Calculated properties

When Cr2MoRu (space group R-3m) is calculated with WC (remark: doubtful: it includes the strain energy of another functional's geometry), the E_f is 0.18 eV/atom.
We ran DFT (PBEsol) on Ta2Ni2Ga (space group Cmmm, #65) and found that its E_f is -0.31 eV/atom.
When BaCuSn2 (space group R-3m, #166) is calculated with DFT (PBEsol), the E_f is -0.42 eV/atom.
When CdBiP (space group I2_12_12_1, #24) is calculated with SCAN (remark: doubtful: it includes the strain energy of another functional's geometry), the E_f is 0.07 eV/atom.
We ran DFT (PBEsol) on Re3Se4Te2 (space group P-3m1, #164) (remark: doubtful: it includes the strain energy of another functional's geometry) and found that its E_f is 0.20 eV/atom.
When NaPtPS4 (space group I4/mcm, #140) is calculated with MACE-MPA-0+D3(BJ) (machine-learned potential), the E_f is -0.60 eV/atom.
When Li2SrTe2 (space group P-3m1) is calculated with r2SCAN meta-GGA, the E_f is -1.54 eV/atom.
When MgGeN2 (space group R-3m) is calculated with r2SCAN meta-GGA, the E_f is 0.04 eV/atom.
We ran HSE06 hybrid DFT on ScMnCuPt (space group F-43m, #216) and found that its E_f is -0.71 eV/atom.
We ran MACE-MPA-0 (machine-learned potential) on Hf3TiCN3 (space group Amm2, #38) and found that its E_f is -1.64 eV/atom.
We ran HSE06 hybrid DFT on TiWS2Te2 (space group P3m1, #156) (remark: doubtful: it includes the strain energy of another functional's geometry) and found that its E_f is -0.71 eV/atom.
We ran DFT-LDA on BaCaBiF (space group P4/nmm) and found that its E_f is -2.13 eV/atom.
We ran r2SCAN meta-GGA on Sc2SeS (space group R-3m, #166) and found that its E_f is -2.01 eV/atom.
When Ga3Al2P4Sb (space group R3m, #160) is calculated with DFT-LDA (remark: doubtful: it includes the strain energy of another functional's geometry), the E_f is -0.40 eV/atom.
We ran N12 on Li2BaSrSb2 (space group P-3m1, #164) and found that its E_f is -0.77 eV/atom.
When YZnAsO (space group P4/nmm, #129) is calculated with LAK (remark: doubtful: it includes the strain energy of another functional's geometry), the E_f is -2.01 eV/atom.